DFT results

compound; case; functional; remark; min E_seg vs. substitutional solute in bulk CuAl2 (E_seg < 0: segregation favored) [eV]
Cl substituting for Cu at the (112)[1-10] symmetric tilt grain boundary in θ-CuAl2; one solute atom per 0.83 nm²; RPBE; "not checked against measurements; the solute relaxes over 1 Å off that site"; -1.33